tetragonal ScLa$_{4}$ (I4/mmm) was studied in r²SCAN, where its unscreened plasma energy of free electrons equals 3.36 eV, its least unscreened plasma energy over polarisations equals 2.35 eV, its lowest plasmon equals 9.78 eV, its plasmonic quality −ε1/ε2 at 633 nm equals 0.48, its sunlight absorbed by an opaque piece equals 34 % and its daylight through a 10 nm film equals 20 %.
Within r²SCAN, CsRbCuF4 (Cmcm) is found to have a volume of 18.0 Å³ per atom.
monoclinic Ag$_{5}$LaBa$_{2}$S$_{6}$ (C2/m) was studied in r2SCAN shifted to the HSE06 gap, where its computed onset above band gap equals 0.22 eV, its onset of direct absorption at 10 per μm equals 3.20 eV, its direct absorption at 589 nm equals 0.00 per μm and its efficiency of an ideal solar cell 0.5 μm thick by direct absorption equals 10.9 %.
orthorhombic GePO₄F (Pnma) was studied in r²SCAN, where its electrons per atom (filled shells, O 2p) equals 5.0, its band centre from the valence band top (filled shells, O 2p) equals -2.93 eV, its electrons per atom (filled shells, F 2p) equals 5.6 and its band centre from the valence band top (filled shells, F 2p) equals -4.26 eV.